First-principles data

Formula, Symmetry, Theory, Remark, Result
Pb35Bi2Ti11O72, Pm, r2SCAN+rVV10, with spin-orbit coupling, E_hull (compound itself excluded from the hull) 131 meV per atom
rhombohedral CsNaZr6Co2P4S4, R-3m, DFT-r2SCAN, -, E_hull (compound itself excluded from the hull) 12 meV per atom; electronic DOS g(EF) 0.21 per eV per atom
orthorhombic polonium sulfide, Cccm, r2SCAN+rVV10, -, E_hull (compound itself excluded from the hull) 21 meV per atom; electronic DOS g(EF) 0.12 per eV per atom
monoclinic MgGe30TcTe32, Cm, r2SCAN+rVV10, with spin-orbit coupling, E_hull (compound itself excluded from the hull) 67 meV per atom
triclinic Na2Al2Si2Te2Se5S, P1, r2SCAN+rVV10, -, E_hull (compound itself excluded from the hull) 22 meV per atom
orthorhombic ZnAl2P2S, Pmn21, DFT-r2SCAN, -, E_hull (compound itself excluded from the hull) 1 meV per atom
hexagonal CsTh6Al7Ge2Si9, P-6m2, DFT-r2SCAN, -, E_hull (compound itself excluded from the hull) -6 meV per atom; cohesive energy (E_coh) 4.94 eV per atom; electronic DOS g(EF) 0.41 per eV per atom
monoclinic Ca2Ti3Ge4, P21/c, DFT-r2SCAN, -, E_hull (compound itself excluded from the hull) 66 meV per atom; electronic DOS g(EF) 0.44 per eV per atom